Calculated properties

formula  symmetry  method  result
Mn2FeRh3  P4/mmm  r2SCAN  average Mn Bader charge 0.81 e; average Fe Bader charge 0.71 e; average Rh Bader charge -0.77 e
IrSbY2  Amm2  r2SCAN  average Y Bader charge 1.68 e; average Ir Bader charge -1.96 e; average Sb Bader charge -1.40 e
Ca3RhN3  Cmcm  r2SCAN  average Ca Bader charge 1.43 e; average Rh Bader charge 0.28 e; average N Bader charge -1.53 e
Ni2PtZn4  I4/mmm  r2SCAN  average Ni Bader charge -0.18 e; average Pt Bader charge -1.07 e; average Zn Bader charge 0.36 e
Au2FePd  P4/mmm  r2SCAN  average Fe Bader charge 0.78 e; average Pd Bader charge 0.02 e; average Au Bader charge -0.40 e
Cl5Li2Pd  Cmcm  r2SCAN+rVV10  average Li Bader charge 0.91 e; average Pd Bader charge 0.91 e; average Cl Bader charge -0.55 e
Ag5Au2  C2/c  r2SCAN  average Ag Bader charge 0.12 e; average Au Bader charge -0.30 e
Ba6Zn2Ga  Immm  r2SCAN  average Ba Bader charge 0.83 e; average Zn Bader charge -1.29 e; average Ga Bader charge -2.00 e
LaInAl3  Imma  r2SCAN  average La Bader charge 1.21 e; average In Bader charge -0.55 e; average Al Bader charge -0.22 e
Na2O7Si2Zn2  Ama2  r2SCAN  average Na Bader charge 0.89 e; average Zn Bader charge 1.33 e; average Si Bader charge 3.31 e; average O Bader charge -1.58 e
O6Sr2TaY  C2/m  r2SCAN  average Sr Bader charge 1.62 e; average Y Bader charge 2.21 e; average Ta Bader charge 3.01 e; average O Bader charge -1.41 e
ScGeTe3  P21/m  r2SCAN+rVV10  average Sc Bader charge 1.65 e; average Ge Bader charge 0.46 e; average Te Bader charge -0.70 e
LaPt3Sb  I4mm  r2SCAN  average La Bader charge 1.68 e; average Pt Bader charge -0.72 e; average Sb Bader charge 0.47 e
Al3Cu13  Amm2  r2SCAN  average Cu Bader charge -0.36 e; average Al Bader charge 1.55 e
In2SnZn  P4/mmm  r2SCAN  average Zn Bader charge -0.09 e; average In Bader charge 0.09 e; average Sn Bader charge -0.08 e
InMnPdRh  I-4m2  r2SCAN  average Mn Bader charge 0.84 e; average Rh Bader charge -0.78 e; average Pd Bader charge -0.66 e; average In Bader charge 0.60 e
V4GaSiC2  P-6m2  r2SCAN  average V Bader charge 1.23 e; average Ga Bader charge -0.63 e; average Si Bader charge -0.79 e; average C Bader charge -1.76 e
Al2CrCu4Ti  P4/mmm  r2SCAN  average Ti Bader charge 1.34 e; average Cr Bader charge 0.68 e; average Cu Bader charge -1.14 e; average Al Bader charge 1.28 e
Ag2Ca5Zn  I4/mcm  r2SCAN  average Ca Bader charge 1.23 e; average Ag Bader charge -1.80 e; average Zn Bader charge -2.56 e
Co2TiGe  Fm-3m  r2SCAN  average Co Bader charge -0.48 e; average Ti Bader charge 1.36 e; average Ge Bader charge -0.40 e
As2MnRb4S8  P-1  r2SCAN+rVV10  average Rb Bader charge 0.83 e; average Mn Bader charge 1.29 e; average As Bader charge 1.20 e; average S Bader charge -0.88 e
Ir2MnRh  I4/mmm  r2SCAN  average Mn Bader charge 0.97 e; average Rh Bader charge -0.09 e; average Ir Bader charge -0.44 e
CaHfIn2O6  R3  r2SCAN  average Ca Bader charge 1.60 e; average In Bader charge 1.94 e; average Hf Bader charge 2.70 e; average O Bader charge -1.36 e
GaMnPdPt  I-4m2  r2SCAN  average Mn Bader charge 0.97 e; average Pd Bader charge -0.51 e; average Pt Bader charge -1.09 e; average Ga Bader charge 0.63 e
AlCuGaO4  P4122  r2SCAN+U  average Cu Bader charge 1.24 e; average Ga Bader charge 1.94 e; average Al Bader charge 2.59 e; average O Bader charge -1.44 e
Br2Na5S4Ta  Amm2  r2SCAN+rVV10  average Na Bader charge 0.87 e; average Ta Bader charge 2.12 e; average S Bader charge -1.18 e; average Br Bader charge -0.87 e
CsEu2RbSb2  P4mm  r2SCAN+rVV10  average Cs Bader charge 0.67 e; average Rb Bader charge 0.74 e; average Eu Bader charge 1.21 e; average Sb Bader charge -1.92 e
KMnSb  P4/nmm  r2SCAN+rVV10  average K Bader charge 0.74 e; average Mn Bader charge 0.68 e; average Sb Bader charge -1.42 e
LiNaO3Sn  C2/m  r2SCAN  average Na Bader charge 0.87 e; average Li Bader charge 0.91 e; average Sn Bader charge 2.49 e; average O Bader charge -1.42 e
CuLaS2SeSr  Cmcm  r2SCAN+rVV10  average Sr Bader charge 1.54 e; average La Bader charge 1.86 e; average Cu Bader charge 0.33 e; average Se Bader charge -1.19 e; average S Bader charge -1.27 e
PuSn3  Pm-3m  r2SCAN  average Pu Bader charge 1.12 e; average Sn Bader charge -0.37 e
BiHfSbO6  P-31c  r2SCAN  average Bi Bader charge 2.10 e; average Hf Bader charge 2.71 e; average Sb Bader charge 3.05 e; average O Bader charge -1.31 e